DFT results

EAM (force field) predicts that FePd4Ni4 (I4/mmm) (remark: without LO-TO splitting) has a highest zone-center phonon frequency of 231 cm-1.

EAM (force field) predicts that Co3Ni5 (P4/mmm) (remark: without LO-TO splitting) has a highest zone-center phonon frequency of 318 cm-1.

rev-vdW-DF2 gives Bi2S2Se (R3m) (remark: without LO-TO splitting) a highest zone-center phonon frequency of 245 cm-1.

SevenNet-l3i5 (machine-learned potential) predicts that F3KPb (Pm-3m) (remark: without LO-TO splitting) has a highest zone-center phonon frequency of 196 cm-1.